According to r2SCAN meta-GGA, tetragonal MoZrN<sub>2</sub> [No. 123] has a formation energy per atom of -1.06 eV per atom.
At the the relaxation of a second structure type (r2SCAN) level, tetragonal PdNiGe [No. 129] shows a DFT energy gap in the C1_b (MgAgAs-type) structure of 0.00 eV.
According to r2SCAN+rVV10, the (001) orthorhombic C<sub>4</sub>N<sub>4</sub>Te surface [No. 19] has an ionisation energy of 7.26 eV.
According to diffusion Monte Carlo on cohesion (with LDA's fixed nodes, against r2SCAN), SrCa(CO3)2 [Pmc21] has a DMC correction to the cohesive energy of -0.09 eV per atom.
At the HSE06 hybrid DFT level, monoclinic OsPS [No. 14] shows a calculated smallest direct gap of 2.08 eV and a calculated E<sub>g</sub> (with SOC) of 1.57 eV.
According to r2SCAN+rVV10, orthorhombic ZnMg<sub>2</sub>S<sub>3</sub> [No. 36] has a modulus of rigidity of 24 GPa and a modulus of elasticity in tension of 63 GPa.
According to r2SCAN meta-GGA, rhombohedral alite (tricalcium silicate) has a net magnetic moment μ of 0.00 μB per atom.
According to HSE06 hybrid DFT, tetragonal TiCu<sub>4</sub>S<sub>4</sub> [No. 121] has a calculated VBM–CBM gap of 2.40 eV.